First-principles data

1. Bi-doped 3C-SiC (F-43m) with 3.7% of the C sites substituted (1.8×10²¹ cm⁻³), periodic array of neutral dopants, at the undoped r2SCAN lattice, no spin-orbit coupling: LAK on r²SCAN geometries (remark: the same calculation in HSE06 missed its lab check; the mass is rough, as the band is strongly mixed) electron optical effective mass 0.374 m_e, unscreened Drude plasma energy 2.57 eV
2. SnO2 (P42/mnm) with H on 1.56% of the O sites (8.6×10²⁰ cm⁻³), periodic array of neutral dopants, at the undoped r2SCAN lattice, no spin-orbit coupling: r2SCAN (remark: the same calculation in HSE06 missed its lab check) electron optical effective mass 0.445 m_e, unscreened Drude plasma energy 1.63 eV
3. 3C-SiC (F-43m) with Bi on 3.12% of the C sites (1.5×10²¹ cm⁻³), periodic array of neutral dopants, at the undoped r2SCAN lattice, no spin-orbit coupling: HSE06 on r²SCAN geometries (remark: this method missed its lab check; the mass is rough, as the band is strongly mixed) electron optical effective mass 0.342 m_e, unscreened Drude plasma energy 2.47 eV
4. 3C-SiC (F-43m) with As on 6.25% of the C sites (3.0×10²¹ cm⁻³), periodic array of neutral dopants, at the undoped r2SCAN lattice, no spin-orbit coupling: HSE06 on r²SCAN geometries (remark: this method missed its lab check) electron optical effective mass 0.379 m_e, unscreened Drude plasma energy 3.32 eV
5. Si-doped InP (F-43m, 6.1×10²⁰ cm⁻³, 3.12% of In sites substituted), periodic array of neutral dopants, at the undoped r2SCAN+rVV10 lattice, no spin-orbit coupling: HSE06 on r²SCAN geometries (remark: this method missed its lab check; the sampled k-points may miss some valleys) electron optical effective mass 0.283 m_e, unscreened Drude plasma energy 1.73 eV
6. ZnO (P63mc) with La on 6.25% of the Zn sites (2.6×10²¹ cm⁻³), periodic array of neutral dopants, at the undoped r2SCAN lattice, no spin-orbit coupling: r2SCAN (remark: the same calculation in HSE06 missed its lab check) electron optical effective mass 0.589 m_e, unscreened Drude plasma energy 2.49 eV
7. P-doped 3C-SiC (F-43m) with 6.25% of the C sites substituted (3.0×10²¹ cm⁻³), periodic array of neutral dopants, at the undoped r2SCAN lattice, no spin-orbit coupling: r2SCAN (remark: the same calculation in HSE06 missed its lab check) electron optical effective mass 0.412 m_e, unscreened Drude plasma energy 3.18 eV